First-principles data

compound, system, functional, remark, electron affinity [eV]
InGaSe2, "sheet, on the lattice of InGaS2", PBE+D3(BJ), doubtful, 3.85
LuCl₃ (lutetium chloride), 2D sheet, hybrid DFT (HSE06), -, 2.50
Sn₃PbS₂Se₂, "2D sheet, +3% biaxial strain in its plane", DFT (PBEsol), doubtful, 3.30
As₂Te₃, 2D sheet, DFT (PBE), -, 4.22
Sb₂S₃, "2D sheet, on the lattice of Sb2Se3", SCAN, -, 4.69
Al₅Ga₃Te₄Se₄, "2D sheet, +0.8% biaxial strain in its plane", DFT (PBE), doubtful, 3.79
SnSSe, 2D sheet, HSE03, doubtful, 5.65
Cd₂SSe, 2D sheet, DFT (PBE), doubtful, 4.72